First-principles data

When Mn2Ti3V(PO4)6 (P1, no. 1) is calculated with r²SCAN+U, the V/N is 12.4 Å^3/atom.